WC gives NbNi2Al in Fm-3m a density of states within about 0.4 eV of the Fermi level of 0.692 states/eV per atom. LDA gives the (010) facet of magnesium metavanadate in C2/m, #12 (t_film = 6.9 Å) an ionization energy of 7.90 eV. r²SCAN gives the (001) facet of diamond cubic silicon in Fd-3m, #227 (H-passivated thin film, t = 5.4 Å) (remark: doubtful: it includes the strain energy of another functional's geometry) a surface energy relative to the bulk and H2 molecules of 0.521 J/m². r²SCAN gives the (11-20) surface of CuPt-ordered In2PAs in R3m (8.5 Å film) a mean distance to the nearest neighbour of 2.556 Å, a distance between the film's outermost nuclei of 7.074 Å and a shortest distance between two atoms of 2.522 Å. GGA-PBE predicts that the (010) facet of B4 N3 P1 in Cm, #8 (t_film = 5.5 Å) (remark: doubtful: the cells may differ in a second way, such as a distortion that only some of them made, so their differences needn't come from the stated change) has an electron affinity of 3.02 eV. r²SCAN gives an O atom occupying a C lattice site in MgZrInC (magnesium zirconium indium carbide) in P-6m2, #187 (on 1 of 8 sublattice sites) a substitution energy of -4.11 eV. GGA-PBE gives the (11-20) surface of In2PSb in R3m (8.8 Å film) a calculated band gap of 0.94 eV. LDA gives the (11-20) facet of SrMg2N2 (strontium magnesium nitride) in P-3m1, #164 (t_film = 7.3 Å) (remark: doubtful: it includes the strain energy of another functional's geometry) a surface energy of 1.49 J/m2. HSE predicts that P substituting for S in WMoS2Te2 in P-6m2 (under -1.6% of biaxial strain in the (0001) plane (on the ordered crystal's own axes), 1 in 8) (remark: doubtful) has a calculated widest gap near the Fermi level of 0.688 eV, a net spin moment of the cell of 0.500 μB and a largest spin moment on one atom of 0.054 μB. LDA gives a two-dimensional (2D) nanosheet of Bi1 Sb1 Se1 Te2 in R3m, #160 (layer count 1) a calculated smallest direct gap of 1.028 eV. GGA-PBEsol predicts that the (100) facet of titanium dioxide-II (t_film = 4.5 Å) has a mean distance to the nearest neighbour of 1.783 Å, a distance between the film's outermost nuclei of 4.323 Å and a shortest distance between two atoms of 1.771 Å. GGA-PBEsol gives an Au atom occupying a Li lattice site (next to 1 Cd, 10 Li and 3 Zn) in ordered Li3Cd0.5Zn0.5 in R-3m, #166 (on 1 of 24 sublattice sites) a substitution energy of -1.28 eV.